Computed values

Formula; Symmetry; System; Method; Remark; Result
ordered InP0.875As0.125; #146; uniaxially strained by -3.6% along [0001]; PBEsol; -; volume 23 Å^3/atom
ordered PdSe0.5Te0.5; #187; (0001) plane strained biaxially by -1%; PET-MAD-S 1.6 (machine-learned potential); -; volume 20 Å^3/atom
Sr2GaVN4; #99; -; r2SCAN; -; electronic density of states near the Fermi level (within about 0.2 eV) 0.071 states/eV per atom
LaYO3; #156; -; PBE; -; average electron effective mass 1.02 m_0
ordered Sn0.5Ge2.5N4; #166; uniaxially strained by +1% along [1-100]; PBE; -; "strain energy 1.110 meV/atom; uniaxial stress (+ tensile, − compressive) 3.450 GPa"
Ti2Nb5; #12; +2% biaxial strain in (001), no Poisson relaxation; PBE; -; "nearest-neighbor distance averaged over all atoms 2.851 Å; d_min(Nb–first shell) 2.837 Å; d_max from Nb to its first coordination shell 3.454 Å"
TiZrCu; #107; cell parameters taken from HfZrCu; PW91; -; "electronic density of states near the Fermi level (within about 0.2 eV) 0.673 states/eV per atom; avg. Fermi velocity vF 3.120 10⁵ m/s"
BiSbSe3; -; freestanding sheet; LDA; doubtful; E_vac − E_CBM 5.1 eV
B11 TiAg; P4/nmm; +1.5% uniaxial strain along [100]; EAM (force field); -; "strain energy 0.977 meV/atom; uniaxial stress (+ tensile, − compressive) 1.024 GPa"
CdMnSSe; R3m; -; SevenNet-0 (machine-learned potential); -; formation energy -0.5 eV/atom
Pb4Zn2SeTe5; #6; (010) plane strained biaxially by -2.4%; PBE; -; calculated E_gap 0.5 eV
Au3Ga3S2Se4; -; freestanding sheet; PBE; doubtful; work function Φ 4.8 eV
WIrO4; #113; -; PBEsol; -; volume 11 Å^3/atom
TlSbO2; #99; (001) plane strained biaxially by -1.5%; MACE-MPA-0+D3(BJ) (machine-learned potential); doubtful: it relaxed to a cell whose proportions differ from the given one's by over 8%; "strain energy 3.129 meV/atom; average in-plane normal stress (+ tensile, − compressive) -1.675 GPa"
NaZnHCl2; #47; under an applied pressure of 10 GPa; LDA; -; hole effective mass mh* harmonically averaged over directions 1.020 m_0
CrB-type HfPt; -; -; LDA (VWN); -; "electronic density of states near the Fermi level (within about 0.2 eV) 0.453 states/eV per atom; avg. Fermi velocity vF 4.316 10⁵ m/s"